| Compound | Case | Method | Remark | In 1s binding energy shift without final-state effects, relative to the In average in the defect-free film [eV] | Initial-state In 1s core-level binding energy shift relative to the same atom in the defect-free structure [eV] |
|---|---|---|---|---|---|
| amorphous InGaZnO4 of low density (4.75 g/cm³) | In atom (neighbours O at 2.00, 2.06, 2.09 and 2.13 Å; nearest metal In at 3.26 Å; 2.4 Å from the defect) at an O vacancy (charge +2; the missing O was bonded to 3 In and 1 Ga; nearest metals In at 2.4 Å, In at 2.6 Å, Ga at 2.7 Å, In at 3.0 Å and Zn at 3.6 Å) | r2SCAN | not checked against measurements; a learned potential made the glass; the structure isn't a minimum in HSE06; includes a lasting rearrangement of the glass; without the cell's charged background, about 0.2 eV higher per unit of positive charge; with the core hole its sign may differ | 0.61 | 0.54 |